Simulation summary

[BEEF-vdW] rock-salt PbSe (space group Fm-3m) (remark: too near zero to be told from an imaginary frequency; without LO-TO splitting): highest zone-center phonon frequency = 15 cm⁻¹ [observed: zone-centre TO phonon = 5.5 meV (rock-salt)]